Calculations on tetragonal V2CuSi2 (P4/mbm, tetragonal) with r²SCAN yield a reflectance R at λ = 589 nm of 50.66 %, an index of refraction n for 589 nm light of 2.996, an index of refraction n for 193 nm light of 2.438 and an imaginary refractive index (193 nm) of 2.039.
Calculations on trigonal Pt2RuTiSi5 (P3m1, trigonal) with GGA-PBEsol yield a reflectance R at λ = 589 nm of 45.57 %, an index of refraction n for 589 nm light of 3.312, an imaginary refractive index (589 nm) of 2.397 and an imaginary refractive index (193 nm) of 2.604.
With r²SCAN, we obtain for tetragonal Pt3RuNb2Si4 (P-4m2, tetragonal) (external pressure of 15 GPa) a reflectance R at λ = 589 nm of 51.95 %, an index of refraction n for 589 nm light of 3.979, an imaginary refractive index (589 nm) of 2.887, an index of refraction n for 193 nm light of 2.022 and an imaginary refractive index (193 nm) of 2.072.
With r²SCAN, we obtain for rhombohedral RuSc4 (R-3m, rhombohedral) a reflectance R at λ = 589 nm of 47.92 %, an index of refraction n for 589 nm light of 3.386, an imaginary refractive index (589 nm) of 2.602, an index of refraction n for 193 nm light of 0.951 and an imaginary refractive index (193 nm) of 1.978.